Calculated properties

bare W(110), reaction HfI4 → HfI3* + I* at a full inhibitor layer of bis(dimethylamino)dimethylsilane (bound by SiMe2(NMe2)2 → SiC4H12N* + C2H6N*; 1.3 per nm²), less one molecule per cell,, 1.48 nm² cell | r2SCAN+rVV10 | QTAIM charge of the reacting W atom at the transition state -0.20 e | QTAIM charge of the reacting Hf atom at the transition state 1.50 e | QTAIM charge of the reacting I atom at the transition state -0.44 e